Formula	Functional	Remark	Adatom–substrate atom exchange barrier [eV]
a single Mn adatom on Ti(0001) under 3% of biaxial tension	RPBE	not checked against measurements; functionals disagree on its spin	0.938
single Co_ad on Co-substituted Cu(111) (top-layer Co atomic fraction 0.25)	r²SCAN+rVV10	not checked against measurements; the added element's arrangement is assumed	1.488
W adatom on pseudomorphic 2 ML Ag/Ru(0001)	RPBE	not checked against measurements; the adatom is only metastable, as it can enter the surface; the search for paths was incomplete; a lower route may have been missed; a lower site may have been missed; the adatom is metastable, as it's lower once it enters or rearranges the surface; it may sink or react before it hops; the adatom is partly embedded, or the surface buckles under it; probably depends on the cell's size; the added element's arrangement is assumed	0.026